Computed values

orthorhombic CdHg2Zn2Se5 in #44 by r²SCAN (remark: without LO-TO splitting) -> top optical phonon 212 cm-1
monoclinic Al2S2IBr in #8, [010]–[100] shear strain: +1.2% by rev-vdW-DF2 (remark: without LO-TO splitting) -> top optical phonon 474 cm-1
rhombohedral Ga7P3As2Sb2 in #160 by r²SCAN (remark: without LO-TO splitting) -> top optical phonon 366 cm-1
tetragonal ScTa3Nb4 in #123 by PET-OMat-S (machine-learned potential) (remark: without LO-TO splitting) -> top optical phonon 209 cm-1
tetragonal Cd2ZnSeTe2 in #119 by PBEsol (remark: without LO-TO splitting) -> top optical phonon 185 cm-1
tetragonal CaAuAlSi2 in #119 by PBEsol (remark: without LO-TO splitting) -> top optical phonon 464 cm-1
InGaAl2N4 in Amm2 by r²SCAN (remark: without LO-TO splitting) -> top optical phonon 736 cm-1
rhombohedral Ga3Al5Sb8 in #160 by r²SCAN (remark: without LO-TO splitting) -> top optical phonon 331 cm-1
ZrAlGa2 in P4/mmm by BEEF-vdW (remark: without LO-TO splitting) -> top optical phonon 280 cm-1
tetragonal ZrNbAs in #139, +0.8% (001) biaxial strain by HSE06 (remark: without LO-TO splitting) -> top optical phonon 282 cm-1
YTeBr in Pmmn, -1% biaxial strain in the (001) plane by r2SCAN+D3(BJ) (remark: without LO-TO splitting) -> top optical phonon 202 cm-1
tetragonal Nb2IrPt5 in #139, ε_[100] = -2%, uniaxial by HSE06 (remark: without LO-TO splitting) -> top optical phonon 188 cm-1